- Fe2Co3Pd5 (P4/mmm): r²SCAN shear modulus of elasticity 75 GPa, Young's modulus of elasticity 199 GPa
- LiGa2Al3O8 (100) (P4332): r²SCAN (remark: may be polar) specific surface energy 2.3 J m⁻²
- chalcopyrite TlCuS2 (102): the study of adsorption in HSE06 (starting from r²SCAN's structures) E_ads(H) from HSE06 -0.27 eV
- BaAgP (P63/mmc): r²SCAN ΔH_f -0.9 eV/atom
- copper(II) gallate (110) (P21/m): r²SCAN+U+rVV10 specific surface energy 1.4 J m⁻²
- MnFe6Co4Al (001) (Pmm2): PET-MAD, on structures that it relaxed and DFT didn't (remark: on the second side of (001), O nearest to Al and Mn, H to Mn) H2O dissociation barrier from the adsorbed state, with energies and relaxed structures from a machine-learned interatomic potential 0.72 eV, energy of the H2O dissociation transition state, optimised and evaluated with a machine-learned interatomic potential -0.15 eV
- Zr3InC2 MAX phase: r²SCAN net magnetization 0.0 μ_B/atom
- V17B36 (P6/mmm), no spin: r²SCAN ΔH_f -0.7 eV/atom
- Al4B6O15 (R3): r²SCAN net magnetization 0.0 μ_B/atom
- Ba5In3HfTa3O18 (C2/m): r²SCANh volume per atom 14 Å³ per atom
- Mg3Ti4ReN8 (R-3m): r²SCAN net magnetization 0.0 μ_B/atom
- Cs3LiGe4O10 (P-421m), (110) surface: r²SCAN specific surface energy 0.5 J m⁻²